DFT results

At the RPBE//rev-vdW-DF2 level, the reaction (CH3)3CNH2* → CH3C(CH2)(CH3)NH2* + H* on Rh(111) precovered with 1.3 hfac per nm² (1.57 nm² cell, hfac: hexafluoroacetylacetonate) shows an activation barrier relative to the adsorbed reactant of 0.75 eV.
According to optB88-vdW//rev-vdW-DF2, the elementary step CH3OH* → CH2OH* + H* on I-covered Mo(321) with 6.3 preadsorbed I atoms per nm² (supercell area of 1.11 nm²) (remark: the same calculation in rev-vdW-DF2 missed its lab check on clean surfaces' barriers; the layer rearranges into a higher form than its reference, and a lower one may exist) has an activation barrier relative to the adsorbed reactant of 1.17 eV, an E_a,rev (from separately adsorbed products) of 1.08 eV, a transition-state energy relative to the gas-phase reactant of 0.40 eV and a change in transition-state energy from the clean surface, with both energies relative to the gas of 0.70 eV.
At the rev-vdW-DF2 level, the reaction Ir(acac)(CO)2* → Ir(acac)(CO)* + CO* on Ir(211) precovered with 1.6 acac per nm² (1.82 nm² cell, acac: acetylacetonate) (remark: this method missed its lab check on clean surfaces' barriers; the layer rearranges into a higher form than its reference, and a lower one may exist; the layer has a lower arrangement that the search missed; the search may have missed a lower arrangement of the layer) shows an activation barrier relative to the adsorbed reactant of 0.00 eV.
According to r²SCAN+rVV10//rev-vdW-DF2, the reaction CH3OH* → CH3O* + H* on Ru(0001) precovered with 1.9 (Cp) per nm² (1.59 nm² cell) (remark: the same calculation in rev-vdW-DF2 missed its lab check on clean surfaces' barriers) has an activation barrier relative to the adsorbed reactant of 0.54 eV and an E_a,rev (from separately adsorbed products) of 1.30 eV.
At the r²SCAN+rVV10//rev-vdW-DF2 level, AlH2* → AlH* + H* on θ-CuAl2(101) (Al/Cu-terminated) (remark: the same calculation in rev-vdW-DF2 missed its lab check) shows an activation barrier relative to the adsorbed reactant of 0.19 eV.